Computed values

Task: estimate the ωB97X-D3(BJ) result for gaseous Rh(CH2CHCH2)2(NH2NH).
Answer: electric dipole moment 2.15 D

Task: estimate the r2SCAN+rVV10//rev-vdW-DF2 result for Si$_{3}$H$_{8}$(ads) → SiH$_{3}$SiH$_{2}$(ads) + SiH$_{3}$(ads) on Mo$_{3}$Si(110) with Si termination (remark: the same calculation in rev-vdW-DF2 missed its lab check; an earlier saddle may be higher; it probably has a faster way to split).
Answer: activation energy from the adsorbed reactant 0.47 eV and apparent activation energy relative to the gas-phase reactant -1.78 eV

Task: estimate the r2SCAN-D4//ωB97X-D3(BJ) result for gaseous SiCl3 (name: silicon trichloride) (remark: not checked against measurements).
Answer: vertical ionisation energy (VIE) 9.18 eV, E(neutral) − E(anion) with both at the neutral equilibrium geometry 1.66 eV and vertical electron detachment energy of the anion 3.49 eV

Task: estimate the DLPNO-CCSD(T)/CBS//B3LYP-D4 plus ωB97M-V/SMD solvation with no outer waters and a literature proton hydration energy result for [Ti(OH)$_{4}$(H$_{2}$O)$_{2}$](aq) + CH$_{3}$O$_{3}$S⁻(aq) + H⁺(aq) ⇌ [Ti(CH$_{3}$O$_{3}$S)(OH)$_{3}$(H$_{2}$O)$_{2}$](aq) + H$_{2}$O (ligand, in any protonation state: methanesulfonate) (remark: not checked against measurements, and ωB97M-V/SMD's mean absolute error on binding constants is 8.1 log units).
Answer: log K$_{eq}$ at 25 °C 7.2